Sr2AlNbO6 (space group Fm-3m), +1% biaxial strain in the (111) plane by HSE06 => theoretical minimum direct band gap 4.517 eV, E(ε) − E(0) 2.690 meV/atom, mean biaxial stress (tension positive) 3.919 GPa
KSnSb (space group P3m1, No. 156) by r2SCAN => density 4.195 g cm⁻³, average nearest-neighbor distance 3.131 Å, lattice constant a 4.408 Å, unit-cell edge length c 6.577 Å, mean distance between the potassium site and the 6 closest atoms 3.622 Å
CoFeO3 (space group R3c, No. 161), lattice parameters set to TiFeO3 values by rVV10 => net spin moment 0.00 μB/atom
AgZnSH (space group R-3m) by optB88-vdW => volume per atom 15.7 A^3/atom
Lu2BiAsO8 (space group C2), -1.2% biaxial strain in the (001) plane by r2SCAN => static k value 16.8
Ra3Sr3S5O (space group Cm, No. 8) by r2SCAN => density 5.198 g cm⁻³, average nearest-neighbor distance 2.929 Å, lattice constant a 7.570 Å, unit cell dimension b 13.14 Å, unit-cell edge length c 7.609 Å, cell angle beta (conventional cell) 109.4 deg
Ba3Sc4O9 (space group R-3m) by r2SCAN => electron effective mass 1.81 m_e
Y3Mg2In (space group P4/mmm, No. 123), lattice parameters set to Y3Ag2In values by r2SCAN => phonon contribution to the basal-plane electrical resistivity at 300 K 46.41 micro-ohm cm, c-axis ρe-ph at 300 K 57.86 micro-ohm cm, electron-phonon coupling constant λ 0.377, mean free path le of conduction electrons at 300 K 3.601 nm
V2CuSi (space group P4/mmm), on the lattice of V2CuAl by rMS-RPBEl (remark: doubtful) => average electron speed at the Fermi level 3.792 10⁵ m/s
YZn3Al2 (space group P6/mmm, No. 191) by HSE06 => volume per atom 17.9 A^3/atom
Ir2CuZn (space group P4mm, No. 99), +1.5% strain applied along the [100] axis by r2SCAN (remark: without LO-TO splitting) => highest Γ-point phonon frequency 224 1/cm
TiNbPtAl3 (space group Amm2) by PBEsol => N(E) within ~0.2 eV of EF 0.574 states/eV per atom, polycrystalline shear modulus in the Voigt-Reuss-Hill approximation 82.56 GPa, Young's modulus (Voigt–Reuss–Hill average) 210.3 GPa, Poisson's ratio (Voigt–Reuss–Hill average) 0.274, longitudinal wave velocity of the polycrystalline aggregate 5.948 km/s, transverse elastic wave velocity in the polycrystal 3.321 km/s
InAl4N2P3 (space group R3m) by r2SCAN => theoretical energy gap 0.21 eV
BaCaBiF (space group P4/nmm, No. 129) by HSE06 => lowest zone-center optical phonon frequency (negative if imaginary) 38.09 1/cm
Ba3In2Zn (space group P4/mmm, No. 123), lattice parameters set to Ba3Mg2Zn values by r2SCAN => c-axis resistivity scaling figure of merit (ρ0λ) 21.21 10⁻¹⁶ Ω m²
ScAgCuZn (space group F-43m, No. 216) by PET-MAD-S 1.6 (machine-learned potential) => longitudinal wave velocity of the polycrystalline aggregate 4.030 km/s, transverse elastic wave velocity in the polycrystal 1.641 km/s, elastic Debye temperature θD 219.5 K